First-principles data

We ran ωB97M-V//ωB97X-D3(BJ) on gaseous MnCp(CO)(PF3) (name: carbonyl(cyclopentadienyl)(trifluorophosphine)manganese) and found that its Mn 3d contribution to the orbital occupied by the extra electron at the optimized anion geometry is 46 %, its C 2p contribution to the orbital occupied by the extra electron at the optimized anion geometry is 25 %, its O 2p contribution to the orbital occupied by the extra electron at the optimized anion geometry is 14 %, its P 3p contribution to the orbital occupied by the extra electron at the optimized anion geometry is 8 %, its fraction of the relaxed anion's excess-electron orbital outside the occupied free-atom shells is 5 % and its root-mean-square orbital radius r_rms of the excess electron (relaxed anion) is 1.7 Å.